Simulation summary

Task: estimate the SCAN result for KNaSeS in P3m1, no. 156.
Answer: orientationally averaged effective hole mass (harmonic average) 1.258 m₀